## ScRhNiGa [F-43m]
PET-OMat-S (machine-learned potential) results
remark: without LO-TO splitting
highest-frequency Γ mode without LO–TO splitting: 255 cm-1

## Al3As2P [P3m1, no. 156], at 6 GPa
DFT-r2SCAN results
lowest Γ-point phonon frequency excluding acoustic modes (imaginary reported as negative): 67.53 cm-1
direction-averaged lattice contribution to the thermal conductivity at room temperature: 62.56 W/mK
κ_L perpendicular to c at room temperature: 67.77 W/mK
c-axis lattice thermal conductivity at room temperature: 52.13 W/mK
directionally averaged lattice thermal conductivity at room temperature without isotope scattering: 62.56 W/mK

## Lu3MgO [Pm-3m, no. 221]
DFT-PBEsol results
N(E) within ~0.2 eV of E_F: 0.525 states/eV per atom
polycrystalline shear modulus in the Voigt-Reuss-Hill approximation: 55.41 GPa
E_Hill: 135.2 GPa
single-crystal elastic constant C11: 146.6 GPa
single-crystal elastic constant C12: 47.56 GPa
single-crystal elastic constant C44: 59.73 GPa

## F5NaORb2Ti [I4mm, no. 107]
AM05 results
atomic volume: 15.8 Å³/atom

## YNaOS [R-3m]
DFT-r2SCAN results
atomic volume: 18.0 Å³/atom

## AgCu2FrSe2 [C2/m, no. 12], -1% biaxial strain in the (010) plane
DFT-r2SCAN results
atomic volume: 31.8 Å³/atom

## Pd2Pt [P-3m1, no. 164]
SevenNet-0 (machine-learned potential) results
atomic volume: 15.6 Å³/atom

## Cu2AuIn [P4/mmm]
DFT-r2SCAN results
Debye temperature derived from elastic moduli: 231.5 K